DFT results

Task: estimate the HSE06 result for LuCuOTe in P4/nmm.
Answer: E_f -1.95 eV atom⁻¹

Q: What does HSE06 give for Sc5AlN6 in P-3m1 (remark: doubtful: it includes the strain energy of another functional's geometry)?
A: The E_f is -1.96 eV atom⁻¹.

Q: What does MACE-MPA-0 (machine-learned potential) give for Li2SOH2 in Pmn21?
A: The E_f is -1.20 eV atom⁻¹.

Task: estimate the PBEsol result for TaNi2Ga in Fm-3m.
Answer: E_f -0.39 eV atom⁻¹

Q: What does LDA give for SrIrIn2 in Cmcm?
A: The E_f is -0.46 eV atom⁻¹.

Task: estimate the PBEsol result for Ru2TiCN2 in I4/mmm.
Answer: E_f 0.02 eV atom⁻¹

Q: What does vdW-DF-cx give for Y2MnV3Al4C2 in Fmmm (remark: not the ground state; doubtful: it includes the strain energy of another functional's geometry)?
A: The E_f is -0.35 eV atom⁻¹.

Task: estimate the r²SCAN result for Ce2N2Te in P-3m1.
Answer: E_f -1.72 eV atom⁻¹

Task: estimate the PET-OMat-S (machine-learned potential) result for Sc4TiVNi6 in C2/m.
Answer: E_f -0.38 eV atom⁻¹

Q: What does optB88-vdW give for HfAg5 in P4/mmm?
A: The E_f is 0.01 eV atom⁻¹.

Task: estimate the PBEsol result for Ta3NbAs4 in C2.
Answer: E_f -0.65 eV atom⁻¹

Task: estimate the PET-OMAD-S+D3(BJ) (machine-learned potential) result for Sc2InGaN4 in Cmmm.
Answer: E_f -1.10 eV atom⁻¹

Q: What does SCAN give for CaTaNO2 in P4mm?
A: The E_f is -2.61 eV atom⁻¹.

Task: estimate the r²SCAN result for BaLaAuS2Se in Cmcm.
Answer: E_f -1.86 eV atom⁻¹

Task: estimate the MACE-MPA-0 (machine-learned potential) result for NiLiZn5 in P4/mmm.
Answer: E_f -0.09 eV atom⁻¹

Q: What does vdW-DF2 give for Ti2Ge in P4/nmm?
A: The E_f is -0.41 eV atom⁻¹.